First-principles data

amorphous InGaZnO4, Ga atom (neighbours O at 1.82, 1.86 and 1.90 Å; H at 1.60 Å; nearest metal In at 3.17 Å; 1.6 Å from the defect) at an O vacancy holding one H (charge 0; as H on metal; the missing O was bonded to 1 In, 1 Ga and 1 Zn; nearest metals Ga at 1.8 Å, In at 2.0 Å, Zn at 2.5 Å, Zn at 2.8 Å and Ga at 3.6 Å) by r²SCAN (remark: not checked against measurements; a learned potential made the glass; it may ionize in a larger cell; this method's Ga and In couplings were 30 to 70% too small in two measured radicals; the isotropic part lacks core polarization; this form is never the stable one in HSE06) => isotropic ⁶⁹Ga hyperfine coupling -81.0 MHz, principal ⁶⁹Ga hyperfine value (smallest in size) -67.0 MHz, principal ⁶⁹Ga hyperfine value (middle in size) -85.0 MHz, principal ⁶⁹Ga hyperfine value (largest in size) -90.0 MHz
amorphous Ga2O3, Ga atom (neighbours O at 1.80, 1.82, 1.85 and 1.92 Å; nearest metal Ga at 2.93 Å; 2.25 Å from the defect) at an O vacancy holding one H (charge 0; as H on metal; the missing O was bonded to 3 Ga; nearest metals Ga at 1.1 Å, Ga at 1.8 Å, Ga at 3.0 Å, Ga at 3.5 Å and Ga at 3.7 Å) by LAK on r2SCAN geometries (remark: not checked against measurements; a learned potential made the glass; the isotropic part lacks core polarization; this form is never the stable one in HSE06) => isotropic ⁶⁹Ga hyperfine coupling -26.2 MHz, principal ⁶⁹Ga hyperfine value (smallest in size) -23.1 MHz, principal ⁶⁹Ga hyperfine value (middle in size) -27.5 MHz, principal ⁶⁹Ga hyperfine value (largest in size) -27.9 MHz
amorphous Ga-Zn mixed oxide with a molar Ga-to-Zn ratio of 1:1, Ga atom (neighbours O at 1.81, 1.81, 1.85 and 1.91 Å; nearest metal Ga at 2.96 Å; 4.61 Å from the defect) at an O vacancy (charge +1; the missing O was bonded to 1 Ga and 2 Zn; nearest metals Ga at 1.6 Å, Zn at 1.6 Å, Zn at 2.5 Å, Ga at 3.3 Å and Ga at 3.3 Å) by LAK on r2SCAN geometries (remark: not checked against measurements; a learned potential made the glass; the isotropic part lacks core polarization; this form is never the stable one in HSE06) => isotropic ⁶⁹Ga hyperfine coupling 49.0 MHz, principal ⁶⁹Ga hyperfine value (smallest in size) 44.7 MHz, principal ⁶⁹Ga hyperfine value (middle in size) 45.0 MHz, principal ⁶⁹Ga hyperfine value (largest in size) 57.4 MHz
amorphous Ga-Zn mixed oxide with a molar Ga-to-Zn ratio of 5:1, Ga atom (neighbours O at 1.82, 1.85, 1.92, 1.98 and 2.20 Å; nearest metal Ga at 2.73 Å; 3.27 Å from the defect) at an O vacancy holding one H (charge 0; as H on metal; the missing O was bonded to 2 Ga and 2 Zn; nearest metals Zn at 1.8 Å, Ga at 1.9 Å, Zn at 2.2 Å, Ga at 2.3 Å and Ga at 3.2 Å) by r²SCAN (remark: not checked against measurements; a learned potential made the glass; this method's Ga and In couplings were 30 to 70% too small in two measured radicals; the isotropic part lacks core polarization; this form is never the stable one in HSE06) => isotropic ⁶⁹Ga hyperfine coupling -40.9 MHz, principal ⁶⁹Ga hyperfine value (smallest in size) -39.8 MHz, principal ⁶⁹Ga hyperfine value (middle in size) -40.5 MHz, principal ⁶⁹Ga hyperfine value (largest in size) -42.5 MHz
amorphous In-Ga mixed oxide with a molar In-to-Ga ratio of 1:5, Ga atom (neighbours O at 1.81, 1.84 and 1.87 Å; nearest metal Ga at 2.80 Å; 1.69 Å from the defect) with the most spin in its sphere at an O vacancy (charge +1; the missing O was bonded to 3 Ga; nearest metals Ga at 1.7 Å, Ga at 1.9 Å, Ga at 2.3 Å, In at 3.5 Å and Ga at 3.7 Å) by LAK on r2SCAN geometries (remark: not checked against measurements; a learned potential made the glass; the isotropic part lacks core polarization; this form is never the stable one in HSE06) => isotropic ⁶⁹Ga hyperfine coupling 1222 MHz, principal ⁶⁹Ga hyperfine value (smallest in size) 1152 MHz, principal ⁶⁹Ga hyperfine value (middle in size) 1155 MHz, principal ⁶⁹Ga hyperfine value (largest in size) 1361 MHz